DFT results

Compound, Case, Method, Remark, Result
titanium cluster (n = 3) on a bare WC(0001) substrate with an tungsten-terminated surface, "lowest-energy geometry found, no chemical reaction with the support", r²SCAN+rVV10, this method missed its lab check, "average adatom–adatom binding energy per atom of the cluster, isolated-adatom reference (positive = attractive) 0.06 eV; energy cost of splitting off one atom as an isolated adatom 0.20 eV; formation energy per metal atom (reference: bulk metal) 0.12 eV; energy released per atom on forming the adsorbed cluster from free gas-phase atoms (positive if exothermic) 4.75 eV"
Mo4 cluster on Ir(111), "lowest-energy geometry found, no chemical reaction with the support", RPBE, the same calculation in r2SCAN+rVV10 missed its lab check; rests on an intact structure that is metastable against reacting with the surface, "average adatom–adatom binding energy per atom of the cluster, isolated-adatom reference (positive = attractive) 0.24 eV; energy cost of splitting off one atom as an isolated adatom 0.10 eV; formation energy per metal atom (reference: bulk metal) 0.82 eV; energy released per atom on forming the adsorbed cluster from free gas-phase atoms (positive if exothermic) 4.83 eV; splitting energy into 2-atom + 2-atom adsorbed clusters 1.24 eV"
"4-atom Al cluster on Ru(0001), with a full layer of H in fcc hollows", "lowest-energy geometry found, no chemical reaction with the support", r²SCAN+rVV10, "this method missed its lab check; a larger cell may hold a lower, longer shape; rests on an intact structure that is metastable against reacting with the surface", "average adatom–adatom binding energy per atom of the cluster, isolated-adatom reference (positive = attractive) 0.49 eV; energy cost of splitting off one atom as an isolated adatom 0.49 eV; formation energy per metal atom (reference: bulk metal) 0.24 eV; energy released per atom on forming the adsorbed cluster from free gas-phase atoms (positive if exothermic) 3.50 eV; splitting energy into 2-atom + 2-atom adsorbed clusters 0.42 eV"
supported Ru_4 cluster on bare ZrN(100), "lowest-energy geometry found, no chemical reaction with the support", DFT (PBEsol), the same calculation in r2SCAN+rVV10 missed its lab check, "average adatom–adatom binding energy per atom of the cluster, isolated-adatom reference (positive = attractive) 0.54 eV; energy cost of splitting off one atom as an isolated adatom 0.52 eV; formation energy per metal atom (reference: bulk metal) 1.86 eV; energy released per atom on forming the adsorbed cluster from free gas-phase atoms (positive if exothermic) 5.90 eV; splitting energy into 2-atom + 2-atom adsorbed clusters 0.72 eV"
"a 3-atom Rh cluster on bare tetragonal W2N(001), of the β-Mo2N type", "lowest form found, including any reaction with the surface", r²SCAN+rVV10, "this method missed its lab check; it reacts with the surface, and a lower structure may well be missing; the slab's magnetism may be an artefact; the surface is metastable, as it has a lower form", "average adatom–adatom binding energy per atom of the cluster, isolated-adatom reference (positive = attractive) -0.02 eV; formation energy per metal atom (reference: bulk metal) -0.34 eV; energy released per atom on forming the adsorbed cluster from free gas-phase atoms (positive if exothermic) 6.12 eV"
Sb_5 adsorbed on NH-for-N substituted TiN(111) (the next N layer fully replaced by NH), "lowest-energy geometry found, no chemical reaction with the support", DFT (PBEsol), the same calculation in r2SCAN+rVV10 missed its lab check; an idealized termination, "average adatom–adatom binding energy per atom of the cluster, isolated-adatom reference (positive = attractive) 2.24 eV; energy cost of splitting off one atom as an isolated adatom 1.84 eV; energy released per atom on forming the adsorbed cluster from free gas-phase atoms (positive if exothermic) 2.59 eV; splitting energy into 3-atom + 2-atom adsorbed clusters 2.22 eV"
"Al_4 on low-temperature (α) cristobalite SiO2(101), 4.9 F·nm⁻²", "lowest-energy geometry found, no chemical reaction with the support", rev-vdW-DF2, the same calculation in r2SCAN+rVV10 missed its lab check; rests on an intact structure that is metastable against reacting with the surface, "average adatom–adatom binding energy per atom of the cluster, isolated-adatom reference (positive = attractive) 1.32 eV; energy cost of splitting off one atom as an isolated adatom 1.89 eV; formation energy per metal atom (reference: bulk metal) 1.77 eV; energy released per atom on forming the adsorbed cluster from free gas-phase atoms (positive if exothermic) 1.57 eV; splitting energy into 2-atom + 2-atom adsorbed clusters 2.64 eV"
"supported Ti_4 cluster on bare θ-TaN(0001), Ta-terminated", "lowest-energy geometry found, no chemical reaction with the support", DFT (PBEsol), the same calculation in r2SCAN+rVV10 missed its lab check, "average adatom–adatom binding energy per atom of the cluster, isolated-adatom reference (positive = attractive) 0.18 eV; energy cost of splitting off one atom as an isolated adatom 0.06 eV; formation energy per metal atom (reference: bulk metal) -0.03 eV; energy released per atom on forming the adsorbed cluster from free gas-phase atoms (positive if exothermic) 5.85 eV; splitting energy into 2-atom + 2-atom adsorbed clusters 0.39 eV"
"Ni cluster of 6 atoms on the hydroxylated α-Al2O3(0001) surface, with 15.3 bridging OH per nm²", "lowest-energy geometry found, no chemical reaction with the support", DFT (PBEsol), the same calculation in r2SCAN+rVV10 missed its lab check; the program warned about an electronic state; a cluster changed between flat and heaped in this method; the flat form isn't level, "average adatom–adatom binding energy per atom of the cluster, isolated-adatom reference (positive = attractive) 1.81 eV; formation energy per metal atom (reference: bulk metal) 2.16 eV; energy released per atom on forming the adsorbed cluster from free gas-phase atoms (positive if exothermic) 3.30 eV; splitting energy into 4-atom + 2-atom adsorbed clusters 2.88 eV; splitting energy into 3-atom + 3-atom adsorbed clusters 3.40 eV"
a 4-atom Mg cluster on Cu(111), "lowest form found, unreacted with the surface", DFT (PBEsol), the same calculation in r2SCAN+rVV10 missed its lab check, "average adatom–adatom binding energy per atom of the cluster, isolated-adatom reference (positive = attractive) -0.06 eV; formation energy per metal atom (reference: bulk metal) -0.17 eV; energy released per atom on forming the adsorbed cluster from free gas-phase atoms (positive if exothermic) 1.89 eV; splitting energy into 2-atom + 2-atom adsorbed clusters 0.08 eV"
cluster of 6 Co atoms on Si(111) with each top Si atom bonded to one CH3, "lowest-energy geometry found, no chemical reaction with the support", DFT (PBEsol), "the same calculation in r2SCAN+rVV10 missed its lab check; an atom lies within the surface; includes the cost of raising sunken adatoms to the surface; a larger cell may hold a lower, longer shape; rests on an intact structure that is metastable against reacting with the surface", "average adatom–adatom binding energy per atom of the cluster, isolated-adatom reference (positive = attractive) -1.22 eV"
supported Co_2 cluster on bare GaAs(110), "putative global minimum, including any reaction with the surface", HSE06+D3(BJ)//r²SCAN+rVV10, "the same calculation in r2SCAN+rVV10 missed its lab check; an atom lies within the surface; it reacts with the surface, and a lower structure may well be missing; the program warned about an electronic state", "average adatom–adatom binding energy per atom of the cluster, isolated-adatom reference (positive = attractive) 0.44 eV; energy released per atom on forming the adsorbed cluster from free gas-phase atoms (positive if exothermic) 2.77 eV"